DFT results

- Ge2Si (P3m1, no. 156), In incorporated on the Ge sublattice (site 6 of 8), with 3.12% indium: GGA-PBE (remark: doubtful) net spin moment of the cell 0.332 μB, largest spin moment on one atom 0.019 μB
- Al2PAs (P3m1, no. 156), neutral As monovacancy (site 3 of 3), calculated in a cell of 48 atoms: r2SCAN+D4 (remark: doubtful: the moment doesn't fit the electron count, so bands are partly filled on this k-mesh) net spin moment of the cell 0.778 μB, largest spin moment on one atom 0.065 μB
- KPd2O3 (R-3m, no. 166), neutral Pd monovacancy (6-fold site), calculated in a cell of 24 atoms: LDA (remark: doubtful: the moment doesn't fit the electron count, so bands are partly filled on this k-mesh) net spin moment of the cell 1.28 μB, largest spin moment on one atom 0.190 μB
- Bi3SbSe2Te4 (Cm, no. 8), Si incorporated on the Bi sublattice (site 3 of 3), 1 out of 9: PBE+D3(BJ) (remark: doubtful: the moment doesn't fit the electron count, so bands are partly filled on this k-mesh) net spin moment of the cell 0.556 μB, largest spin moment on one atom 0.065 μB
- SnSSe (P3m1), P substituting for S (site 1 of 2), 1 in 8: PBE+D3(BJ) (remark: doubtful) net spin moment of the cell 0.378 μB, largest spin moment on one atom 0.073 μB
- InGaS2 (P63mc, no. 186), neutral In monovacancy, 32-atom simulation cell, +1.5% equibiaxial strain parallel to (0001): PBE+D3(BJ) (remark: doubtful: the moment doesn't fit the electron count, so bands are partly filled on this k-mesh) net spin moment of the cell 0.891 μB, largest spin moment on one atom 0.129 μB
- CsBe2BO3F2 (R32), Si substituting for B, 1 in 4: GGA-PBE net spin moment of the cell 1 μB, largest spin moment on one atom 0.087 μB
- SnGeO4 (Pmn21), neutral Sn vacancy, 24-atom cell: GGA-PBEsol net spin moment of the cell 4.001 μB, largest spin moment on one atom 0.564 μB
- WMoS2Se2 (P3m1, no. 156), neutral S-on-Mo antisite defect, calculated in a cell of 24 atoms: PBE+D3(BJ) (remark: doubtful: the moment doesn't fit the electron count, so bands are partly filled on this k-mesh) net spin moment of the cell 0.564 μB, largest spin moment on one atom 0.079 μB
- RuGe (Pm-3m, no. 221), Pt incorporated on the Ru sublattice, 1 out of 16: optB88-vdW net spin moment of the cell 0.003 μB, largest spin moment on one atom 0.001 μB
- RbLuO2 (R-3m), neutral Lu vacancy, 28-atom cell: r²SCAN net spin moment of the cell 3 μB, largest spin moment on one atom 0.318 μB
- Cd2SeTe (R3m), V substituting for Cd (next to 3 Se and 1 Te), 1 in 14: GGA-PBE (remark: doubtful: the moment doesn't fit the electron count, so bands are partly filled on this k-mesh) net spin moment of the cell 2.75 μB, largest spin moment on one atom 2.794 μB
- MgS (P63mc, no. 186), neutral Mg interstitial, calculated in a cell of 64 atoms: GGA-PBE net spin moment of the cell 0.000 μB, largest spin moment on one atom 0.000 μB
- K2SbNbO6 (Amm2), N substituting for O (next to 2 Nb), 16.7% N: GGA-PBEsol net spin moment of the cell 1 μB
- Sc2InN3 (P-3m1), Ge substituting for In, under +3% of biaxial strain in the (0001) plane ({111} on the underlying cubic axes), 1 in 4: revPBE (remark: doubtful) net spin moment of the cell 0.003 μB, largest spin moment on one atom 0.001 μB
- SnSiC2 (P3m1), neutral C vacancy (next to 1 Si), 32-atom cell: GGA-PBEsol (remark: doubtful) net spin moment of the cell 0.436 μB, largest spin moment on one atom 0.083 μB
- perovskite KMgF3 (Pm-3m), neutral Mg vacancy, 40-atom cell: GGA-PBE net spin moment of the cell 2 μB, largest spin moment on one atom 0.217 μB
- CdHgBr2I2 (P-4m2, no. 115), Te incorporated on the I sublattice, 1 out of 8: PBE+D3(BJ) net spin moment of the cell 1.001 μB, largest spin moment on one atom 0.426 μB
- CuCrBr4 (P2/m, no. 10), Se incorporated on the Br sublattice (next to 1 Cr and 2 Cu), 1 out of 16: HSEsol net spin moment of the cell 11 μB, largest spin moment on one atom 3.032 μB
- SiGe (Pmma, no. 51), neutral Si monovacancy, calculated in a cell of 32 atoms: GGA-PBE (remark: doubtful) net spin moment of the cell 0.138 μB, largest spin moment on one atom 0.010 μB
- GeSiO4 (Pmmm, no. 47), B incorporated on the Ge sublattice (site 2 of 2), 1 out of 6: PBE+D3(BJ) (remark: doubtful) net spin moment of the cell 0.228 μB, largest spin moment on one atom 0.034 μB
- CaMg2As2 (P-3m1), neutral H interstitial, 30-atom cell: GGA-PBE (remark: doubtful: the moment doesn't fit the electron count, so bands are partly filled on this k-mesh) net spin moment of the cell 0.892 μB, largest spin moment on one atom 0.099 μB
- Zr3SiO8 (P-43m), neutral Si vacancy, 48-atom cell: r2SCAN+rVV10 net spin moment of the cell 4 μB, largest spin moment on one atom 0.683 μB
- W4Se5Te3 (P3m1, no. 156), As incorporated on the Te sublattice (site 2 of 3), 1 out of 9: vdW-DF-cx (remark: doubtful) net spin moment of the cell 0.001 μB, largest spin moment on one atom 0.000 μB